vdW-DF-C09 run on ZnTe [#186], neutral native tellurium interstitial, 36-atom supercell, Te-rich conditions (remark: doubtful: it includes the strain energy of another functional's geometry) finished: formation energy E_f = 2.72 eV